Calculated properties

At the DFT (r2SCAN) level, a germanium-vacancy complex in cubic diamond (C) (in the lowest-energy configuration along its migration path) (remark: this method missed its lab check) shows a relaxation volume (charge -2, Fermi level at the valence band top) of 5.8 Å³ and a relaxation volume (charge -2, Fermi level at the conduction band bottom) of 4.1 Å³.
According to HSEsol, Al on Zn's site next to a vacancy of Zn in wurtzite ZnO (P63mc) (in its lowest form at each charge) (remark: not checked against measurements) has a relaxation volume (charge -1, Fermi level at the valence band top) of -2.8 Å³, a relaxation volume (charge -1, Fermi level at the conduction band bottom) of -5.2 Å³, a slope of the formation energy with tensile biaxial strain in the (001) plane (charge -1, Fermi level at the valence band top) of 9 meV/%, a slope of the formation energy with tensile strain under uniaxial stress along [100] (charge -1, Fermi level at the valence band top, minimum over orientations) of -7 meV/% and a slope of the formation energy with tensile strain under uniaxial stress along [100] (charge -1, Fermi level at the valence band top, maximum over orientations) of 9 meV/%.
At the DFT (r2SCAN) level, a pair made of an iron interstitial and substitutional aluminum in Si (charge-state-specific ground-state geometry) shows a relaxation volume (charge +1, Fermi level at the valence band top) of 9.0 Å³, a relaxation volume (charge +1, Fermi level at the conduction band bottom) of 6.2 Å³, a slope of the formation energy with tensile biaxial strain in the (001) plane (charge +1, Fermi level at the valence band top, minimum over orientations) of -70 meV/%, a slope of the formation energy with tensile biaxial strain in the (001) plane (charge +1, Fermi level at the valence band top, maximum over orientations) of -68 meV/%, a slope of the formation energy with tensile strain under uniaxial stress along [110] (charge +1, Fermi level at the valence band top, minimum over orientations) of -51 meV/% and a slope of the formation energy with tensile strain under uniaxial stress along [110] (charge +1, Fermi level at the valence band top, maximum over orientations) of -13 meV/%.
At the DFT (r2SCAN) level, a technetium-for-aluminum substitution in AlN (charge-state-specific ground-state geometry) (remark: not checked against measurements) shows a relaxation volume (charge 0) of 4.3 Å³, a slope of the formation energy with tensile biaxial strain in the (001) plane (charge 0) of -156 meV/% and a slope of the formation energy with tensile strain under uniaxial stress along [100] (charge 0) of -56 meV/%.
At the DFT (r2SCAN) level, a boron interstitial in 4H-SiC (No. 186) (in the lowest-energy configuration along its migration path) (remark: a rival form or path lies close; not checked against measurements) shows a relaxation volume (charge +3, Fermi level at the valence band top) of 1.9 Å³ and a relaxation volume (charge +3, Fermi level at the conduction band bottom) of 3.0 Å³.
According to hybrid DFT (HSE06), a vacancy of Sn in rutile SnO2 (P42/mnm) (in its lowest form at each charge) (remark: the same atoms are lower as another defect; a doubtful state; the spin is unsure; not checked against measurements) has a relaxation volume (charge 0) of 5.1 Å³, a slope of the formation energy with tensile biaxial strain in the (001) plane (charge 0) of -73 meV/%, a slope of the formation energy with tensile strain under uniaxial stress along [100] (charge 0, minimum over orientations) of -48 meV/% and a slope of the formation energy with tensile strain under uniaxial stress along [100] (charge 0, maximum over orientations) of 17 meV/%.
At the DFT (PBEsol) level, a nitrogen interstitial in GaAs (in the lowest-energy configuration along its migration path) (remark: the same calculation in r2SCAN missed its lab check) shows a relaxation volume (charge 0) of 10.7 Å³.
At the r²SCAN (VASP) level, substitutional Pt solute on the Al site at a coherent (111) twin boundary in cubic Al (No. 225) shows a relaxation volume (far from the fault) of -4.5 Å³.
At the hybrid DFT (HSE06) level, Ge on Zr's site next to interstitial F in monoclinic ZrO2 (P21/c) (in its lowest form at each charge) (remark: not checked against measurements) shows a relaxation volume (charge -1, Fermi level at the valence band top) of -2.9 Å³, a relaxation volume (charge -1, Fermi level at the conduction band bottom) of -2.3 Å³, a slope of the formation energy with tensile biaxial strain in the (001) plane (charge -1, Fermi level at the valence band top) of 132 meV/% and a slope of the formation energy with tensile strain under uniaxial stress along [100] (charge -1, Fermi level at the valence band top) of 102 meV/%.
According to DD-r²SCAN, Y on Ge's site in rutile GeO2 (P42/mnm) (in its lowest form at each charge) (remark: not checked against measurements) has a relaxation volume (charge 0) of 16.4 Å³.
According to DFT (r2SCAN), substitutional iridium in cubic Au (No. 225) has a relaxation volume (216-site supercell) of -4.0 Å³, a distance from the defect atom to the nearest Au atom of 2.88 Å and a Bader charge of the Ir defect atom of 0.00 e.
According to DD-r²SCAN, N on O's site next to interstitial H in InGaZnO4 (P2/m) (with its cations ordered, in its lowest form at each charge) (remark: not checked against measurements) has a relaxation volume (charge 0) of 4.5 Å³, a slope of the formation energy with tensile biaxial strain in the (001) plane (charge 0) of -2 meV/% and a slope of the formation energy with tensile strain under uniaxial stress along [100] (charge 0) of 0 meV/%.